Simulation summary

Q: What does HSE06-D3(BJ)//r2SCAN+rVV10 give for the etch step (*Si)GeCl3 + *Si-Cl → *Si-*Si + GeCl4(g), where the two that stay were already bonded before the step (GeCl4 leaving, with a neighbour's Cl; once the site has reacted with 2 Cl2) on (100)-(2×1) Si0.5Ge0.5 with one Cl on each dimer atom (starting geometry around one Ge atom: Ge-Cl bonds of 2.17, 2.17 and 2.17 Å, Ge-Si bond of 2.52 Å, in a cell of 1.22 nm²) (remark: not checked against measurements; includes the strain of a crowded layer; one random arrangement of the alloy; the atom is taken from another neighbour than the equation's)?
A: The ΔE_r to the separated products at the best site found is 0.41 eV.

Q: What does rev-vdW-DF2 give for the reaction Al(CH3CH(CH2)CH3)2* + Ni(tmeda)Cl2* → Al(CH3CH(CH2)CH3)2Cl* + Ni(tmeda)Cl* on Al-terminated Ni2Al3(10-11) (tmeda: tetramethylethylenediamine) (remark: this method puts whole depositions too far uphill)?
A: The energy of reaction with all species adsorbed separately is -0.43 eV.

Task: estimate the PBE0-D3(BJ) on r2SCAN+rVV10 geometries result for the reaction La-O + HBr → La-Br + H-O of one molecule with one La-O bond in amorphous LaAlO3 (at one 2.67 Å bond picked as typical, with the attacked La bonded to 7 O, and the leaving O to 1 Al and 3 La at angles of 100°, 102° and 103° to the bond) (remark: the same calculation in r2SCAN+rVV10 missed its lab check on reaction energies; a learned potential made the glass; other bonds change too; the search is unsure in glasses with a metal; the molecule falls apart with no barrier; includes a lasting rearrangement of the glass).
Answer: energy change on reaction, starting from the free gas and the gas-free glass (negative when favoured) -0.02 eV

Q: What does r2SCAN+rVV10 give for the reaction Ge-S + HBr → Ge-Br + H-S of one molecule with one Ge-S bond in GeS2 glass (attack on Ge bonded to 4 S, cleaving one typical 2.27 Å bond to S that bridges 2 Ge at 82°) (remark: this method missed its lab check on reaction energies; a learned potential made the glass)?
A: The energy change on reaction, starting from the free gas and the gas-free glass (negative when favoured) is -0.19 eV.

Task: estimate the rev-vdW-DF2//r2SCAN+rVV10 result for the reaction SiH2CH3* → SiH2* + CH3* (decomposition of an adsorbed fragment; the group's CH3 moves to a surface Si atom that is two bonds from its site, and its Si atom bonds to a surface Si atom that is bonded to its site) at two neighbouring rebonded atoms at a step's foot (Si-SiH2CH3 and Si-H) on otherwise adsorbate-free Si(001)-(2×1) slab containing rebonded SB steps (lateral cell area of 4.73 nm²) (remark: not checked against measurements; a bare dimer is flat rather than buckled in some state; its electronic state is in doubt; the steps were kept buckled, though a level form with spins is lower in some methods).
Answer: reaction energy ΔE -0.69 eV and reaction energy into the product at the optimal site identified -0.17 eV

Q: What does PBE0-D3(BJ) on r2SCAN+rVV10 geometries give for the reaction Si-C + H2S → Si-SH + H-C of one molecule with one Si-C bond in amorphous SiC:H with a hydrogen content of 42 at.% (simulation cell Si40C44H60) (arithmetic mean across 3 typical bonds) (remark: the same calculation in r2SCAN+rVV10 missed its lab check on reaction energies; the glass is a bond-switching model; many such bonds gave no path)?
A: The energy change on reaction, starting from the free gas and the gas-free glass (negative when favoured) is 1.60 eV.

Task: estimate the optB88-vdW//rev-vdW-DF2 result for the reaction CH3CH(CH3)NCH2* → CH3CH(CH3)NCH* + H* on Al-terminated NiAl(100) (remark: not checked against measurements).
Answer: energy of reaction with all species adsorbed separately -0.39 eV

Q: What does optB88-vdW//rev-vdW-DF2 give for the elementary step cyclo[CH(SiI3)CHCHCHCH]* → cyclo[CH(SiI2)CHCHCHCH]* + I* on ZrSi2(021) with Si termination (lattice setting c < a < b) (remark: not checked against measurements)?
A: The energy of reaction with all species adsorbed separately is -0.97 eV.

Q: What does rev-vdW-DF2 give for the reaction Al(CH3)3I* → Al(CH3)3* + I* on Al/Cu-terminated η2-CuAl(001) (axes b < c < a) (remark: this method puts whole depositions too far uphill)?
A: The energy of reaction with all species adsorbed separately is -0.44 eV.

Task: estimate the RPBE//rev-vdW-DF2 result for the bond-breaking step N2O* → NO* + N* on chlorine-precovered rhodium (111), 6.0 Cl nm⁻² (lateral cell area: 1.01 nm²) (remark: not checked against measurements).
Answer: energy of reaction with all species adsorbed separately -0.51 eV

Q: What does optB88-vdW//rev-vdW-DF2 give for the reaction H2* + Cl* → HCl* + H* on Al/Cu-terminated θ-CuAl2(101) (remark: not checked against measurements)?
A: The energy of reaction with all species adsorbed separately is 1.15 eV.

Q: What does HSE06-D3(BJ)//r2SCAN+rVV10 give for the reaction Ga(C2H5)3(g) + NH2* → NH(Ga(C2H5)2)* + C2H6(g) (exchange with a surface group; the two bonds swap partners) at a surface Al atom on otherwise H-covered AlN(0001) (H on three top atoms in four, a neighbouring Al bears H, 1.00 nm² cell) (remark: not checked against measurements; the surface rearranged as it relaxed)?
A: The ΔE_rxn from the separated reactants to the separated products is -1.43 eV, the reaction energy from separated reactants to adsorbed products, before desorption is -2.21 eV and the ΔE_des of the gaseous product is 0.78 eV.

Task: estimate the rev-vdW-DF2//r2SCAN+rVV10 result for the reaction GeH3* → GeH2* + H* (decomposition of an adsorbed fragment; the group's H moves to a surface Ge atom that is two bonds from its site, and its Ge atom bonds to a surface Ge atom that is two bonds from its site) at the two atoms of one dimer (Ge-GeH3 and Ge-H) on otherwise clean Ge(001)-2×1 with an in-plane strain of +1.5% (lateral cell area of 2.64 nm²) (remark: not checked against measurements).
Answer: reaction energy into the product at the optimal site identified -0.21 eV

Q: What does rev-vdW-DF2 give for the reaction Mo((CH3)3CN)(N(CH3)2)2* → Mo((CH3)3CN)(N(CH3)2)* + N(CH3)2* on Mo/Si-terminated tetragonal MoSi2(110) (remark: this method puts whole depositions too far uphill)?
A: The energy of reaction with all species adsorbed separately is 0.02 eV.

Task: estimate the rev-vdW-DF2 result for the bond-breaking step HCOOH* → CHOH* + O* on bromine-precovered molybdenum (321), 6.3 Br nm⁻² (lateral cell area: 1.11 nm²) (remark: not checked against measurements).
Answer: energy of reaction with all species adsorbed separately -1.24 eV

Task: estimate the PBE0-D3(BJ) on r2SCAN+rVV10 geometries result for the reaction Si-O + HCl → Si-Cl + H-O of one molecule with one Si-O bond in Zn2SiO4 glass (for one 1.65 Å Si–O bond chosen for a low-energy transition state, attacked Si bonded to 4 O, leaving O bonded to 1 Si and 3 Zn at 89°, 121° and 123° to that bond) (remark: the same calculation in r2SCAN+rVV10 missed its lab check on reaction energies; a learned potential made the glass; other bonds change too; the search is unsure in glasses with a metal; the molecule splits at another bond first; the attacked bond doesn't fully break).
Answer: energy change on reaction, starting from the free gas and the gas-free glass (negative when favoured) 0.67 eV

Q: What does RPBE//rev-vdW-DF2 give for decomposition of adsorbed CH2CCH to adsorbed CH2 and adsorbed CHC on Hf/N-terminated HfN(100) (remark: not checked against measurements)?
A: The energy of reaction with all species adsorbed separately is 0.87 eV.

Task: estimate the optB88-vdW//rev-vdW-DF2 result for the reaction AlI4* → AlI3* + I* on Al-terminated D023-ZrAl3(110) (remark: this method puts whole depositions too far uphill).
Answer: energy of reaction with all species adsorbed separately -1.20 eV

Task: estimate the r2SCAN+rVV10 result for the reaction O-H* + WF6 → O-WF5* + HF (first ligand exchange) on hydroxylated rutile SnO2(110) with 4.7 terminal OH and 4.7 bridging OH per nm² (lateral cell area of 1.29 nm²) (remark: not checked against measurements; sensitive to the slab's thickness).
Answer: ΔE_rxn from the separated reactants to the separated products -0.07 eV, reaction energy at the most stable site found, from separated reactants to separated products -0.43 eV, reaction energy from separated reactants to adsorbed products, before desorption -0.74 eV and ΔE_des of the gaseous product 0.67 eV

Task: estimate the rev-vdW-DF2 result for the reaction TiBr4* + SiH3* → TiBr3* + SiH3Br* on Si/Ti-terminated C54-TiSi2(131) (axes a < b < c) (remark: this method puts whole depositions too far uphill).
Answer: energy of reaction with all species adsorbed separately 0.28 eV

Task: estimate the r2SCAN+rVV10//rev-vdW-DF2 result for the reaction Ti(CH3CH(CH3)O)2* + H* → Ti(CH3CH(CH3)O)* + CH3CH(CH3)OH* on Si/Ti-terminated Ti5Si3(0001) (remark: this method puts whole depositions too far uphill; run without spin, with rev-vdW-DF2's change with spin added; the program warned about an electronic state).
Answer: energy of reaction with all species adsorbed separately 2.57 eV

Q: What does optB88-vdW//rev-vdW-DF2 give for the reaction cyclo[CCH2CH2CHCHCHCH2CH]* + O* → cyclo[CCH2CH2CCHCH2CHCH]* + OH* on Ir(100) (remark: not checked against measurements)?
A: The energy of reaction with all species adsorbed separately is -0.17 eV.

Q: What does r2SCAN+rVV10//rev-vdW-DF2 give for CH3CH2OH(ads) → CH3CH2O(ads) + H(ads) on Ru(0001) at a CH3 precoverage of 5.9 nm⁻² (lateral cell area: 1.02 nm²) (remark: not checked against measurements)?
A: The energy of reaction with all species adsorbed separately is -0.70 eV.

Q: What does optB88-vdW//rev-vdW-DF2 give for decomposition of adsorbed Ru(C2H5)Cl(CO)3 to adsorbed RuCl(CO)3 and adsorbed C2H5 on Al/Ru-terminated RuAl(110) (remark: this method puts whole depositions too far uphill; a ligand is bound by another atom than usual)?
A: The energy of reaction with all species adsorbed separately is -0.06 eV.